Calculated properties

Within ωB97M-V//ωB97X-D3(BJ), the Mo(CH$_{3}$)$_{3}$F$_{3}$···Al(CH$_{3}$)$_{2}$F product complex formed by gas-phase ligand exchange between Mo(CH$_{3}$)$_{2}$F$_{4}$ and Al(CH$_{3}$)$_{3}$ (multiplicity: singlet) (remark: not checked against measurements) is found to have a H(298 K) − ΣH(free reactants, 298 K) of -220.1 kJ/mol.

The Sc–Zr complex (Sc$_{\mathrm{Al}}$–Zr$_{\mathrm{Al}}$) in aluminum nitride AlN (charge -1, spin 1, about Cs symmetry, nucleus: Zr with 5 N at 2.09 to 2.71 Å, part of the defect and with the most spin) was studied in r2SCAN on HSE06 geometries (remark: hardly checked against measurements for such a metal; much of the isotropic part may be the PAW potential's error; the isotropic part is numerically unsure by about 3 MHz; the orbital term is left out, and may be large; the isotropic part lacks core polarization; in a test radical the isotropic part was over 25% off the all-electron value), where its ⁹¹Zr Fermi contact term A$_{iso}$ equals 4.92 MHz.

Within DFT (r2SCAN), an O atom (neighbours Ga at 1.85 Å (which has 4 O), Ga at 1.86 Å (4 O), Zn at 1.95 Å (4 O); 3.64 Å from the defect) at an O vacancy holding two H (charge 0; as two H on metals; the missing O was bonded to 1 Ga and 3 Zn; nearest metals Ga at 1.6 Å, Zn at 2.1 Å, Zn at 2.2 Å, Zn at 2.7 Å and Zn at 3.4 Å) in In-Ga-Zn oxide (amorphous, 1:3:6 metal atomic ratio) (remark: not checked against measurements; a learned potential made the glass; with the core hole its sign may differ) is found to have an initial-state O 1s core-level binding energy shift relative to the O average in the defect-free film of 0.14 eV and an initial-state oxygen 1s core-electron binding energy minus that of the same atom without the defect of -0.33 eV.

Within DFT (r2SCAN), V_O+H near the SiO$_{2}$/Si$_{0.75}$Ge$_{0.25}$(001) interface, with the Si$_{0.75}$Ge$_{0.25}$ strained to Si (5.6 Å deep in a-SiO$_{2}$, measured from interface 1) (remark: one site in one model; one charge is only metastable; a lower electronic state wasn't relaxed; the same calculation in HSE06 missed its lab check) is found to have a Fermi level position above the Si$_{0.75}$Ge$_{0.25}$ VBM where the stable charge state changes between 0 and -1 of 1.22 eV.

Within r2SCAN+rVV10//rev-vdW-DF2, the dissociation of adsorbed Al(CH$_{3}$)$_{3}$ to adsorbed Al(CH$_{3}$)$_{2}$ and CH$_{3}$ on the Mo(321) surface with N(CH$_{3}$)$_{2}$ preadsorbed at a coverage of 3.6 nm⁻² (in-plane cell area 1.11 nm²) (remark: the same calculation in rev-vdW-DF2 missed its lab check on clean surfaces' barriers; the layer rearranges into a higher form than its reference, and a lower one may exist; an adsorbed state may be short-lived; it may split as it lands) is found to have a reaction barrier measured from the adsorbed reactant of 0.06 eV.

Within r2SCAN molecular dynamics, the recoil ejection of AlF from the surface of initially bare Al(100), then modified (added F: 12.6 per nm²) (kick along the outward normal to the group AlF as a whole with ligands that it shared with its neighbours, which has 5 Al-F, 2 Al-Al and 1 F-Al bonds to the surface and whose Al lies 1.16 Å below the highest atom, 1.27 nm² cell at 0 K, one trajectory after a recoil of 13.35 eV) is found to have a magnetic moment enclosed by the atom-centred spheres of the AlF at a simulation time of 7.27 fs of 0.00 Bohr magnetons, a magnetic moment enclosed by the atom-centred spheres of the AlF at a simulation time of 15.98 fs of 0.00 Bohr magnetons, a magnetic moment enclosed by the atom-centred spheres of the AlF at a simulation time of 24.77 fs of 0.00 Bohr magnetons, a magnetic moment enclosed by the atom-centred spheres of the AlF at a simulation time of 36.08 fs of 0.00 Bohr magnetons, a magnetic moment enclosed by the atom-centred spheres of the AlF at a simulation time of 47.72 fs of 0.25 Bohr magnetons and a magnetic moment enclosed by the atom-centred spheres of the AlF at a simulation time of 59.19 fs of 0.32 Bohr magnetons.

Within rev-vdW-DF2, H abstraction from CH$_{3}$OH* forming CH$_{3}$O* and H* on Ru(10$\bar{1}$5) functionalized with 1.8 acac per nm² (1.69 nm² cell, acac: acetylacetonate) (remark: not checked against measurements) is found to have a ΔE$_{r}$ (each adsorbed species calculated separately) of -0.59 eV.

Within ωB97M-V/SMD//B3LYP-D4, the first transition state in the aqueous cleavage of the Si-Si bond of SiH2-Si on an edge of a ten-atom cage cut from silicon and capped with H, as on a (100) face (a cluster model of silicon) by HF (3 further explicit waters, etchant at 1 mol/L, associative path; at this point: Si-F forms and 2 H transfers) is found to have a bond order (Wiberg) of the Si–Si linkage to the departing fragment of 0.80, an IAO charge on the central Si atom of 0.54 e, a leaving-silicon IAO charge of -0.09 e and a Wiberg index of the developing Si···F bond of 0.27.